Simulation summary

Calculations on Ca2ZrNbO6 (I4/m, tetragonal) with PBE yield a density of states at the Fermi energy of 0.277 states/eV per atom.
With HSE06@PBE, we obtain for CdZnGe2O6 (R3) a calculated minimum direct band gap of 3.757 eV.